Calculated properties

olivine-type CaCoGeO<sub>4</sub> | r2SCAN+U (remark: the magnetic order is undecided) | maximum local moment m<sub>max</sub>: 2.64 Bohr magnetons | spontaneous magnetization: 0.39 T | energy advantage of parallel spin alignment over the best alternative arrangement: 0.0 meV per magnetic atom
monoclinic Sc<sub>2</sub>Cl<sub>3</sub> (001) surface (space group C2/m) | r2SCAN+rVV10 (remark: about 0.9 eV less on a face of like energy) | semi-local DFT electron affinity (EA): 4.10 eV | VBM depth below vacuum (semi-local functional): 4.82 eV
tetragonal Au<sub>2</sub>GaBS<sub>4</sub> (space group I-4) | r²SCAN (remark: no self-trapped carrier was found) | STH binding energy: 0.00 eV
Ta7Cr (space group R-3m) | r²SCAN | volume: 17.5 Å3/atom
monoclinic CoTeO<sub>4</sub> (space group P2<sub>1</sub>/c) | r²SCAN | elongation of the equilibrium crystal habit: 1.31 | degree of flatness of the equilibrium particle shape: 1.015 | Wulff area ratio A<sub>hkl</sub>/A<sub>total</sub> for the dominant form: 45 % | average surface energy of the equilibrium crystal shape: 0.91 J/m² | formation energy ΔE<sub>f</sub> for a 5 nm crystallite: -1.052 eV/atom | sphericity Ψ of the equilibrium particle shape: 0.91
beta-Ga<sub>2</sub>O<sub>3</sub>, interstitial cobalt atom | r2SCAN, against HSE06's band edges | donor ionisation energy (E<sub>C</sub> − E<sub>D</sub>): 0.15 eV | ionisation energy of the defect's deepest level with respect to the closer band edge: 1.60 eV
MgCd7Te8 (space group F-43m) | derived from HSE06, and from the study of doping limits (r2SCAN+rVV10, against HSE06's band edges) | Fermi energy range ΔE<sub>F</sub> between the two doping limits: 1.96 eV
orthorhombic La<sub>2</sub>Pd<sub>4</sub>Cu<sub>3</sub> (041) surface (space group Cmce) | the study of adsorption in HSE06 (starting from r2SCAN's structures) | HSE06-calculated hydrogen adsorption energy ΔE_H: -0.62 eV | adsorption energy E<sub>ads</sub> of CO calculated with the HSE06 hybrid functional: -1.296 eV | ΔE<sub>ads</sub>(H) − ΔE<sub>ads</sub>(CO) (HSE06): 0.68 eV